Computed values

* Si, gallium on a lattice site adjacent to aluminum on a lattice site, charge -1, spin 1/2, about C3v symmetry, nucleus: Si with 4 Si at 2.35 to 2.36 Å, 3.71 Å from the atom with the most spin, mean of 3 alike: hybrid DFT (HSE06) (remark: the isotropic part lacks core polarization) principal ²⁹Si hyperfine value (smallest in size) -16.2 MHz, principal ²⁹Si hyperfine value (middle in size) -16.9 MHz, principal ²⁹Si hyperfine value (largest in size) -28.6 MHz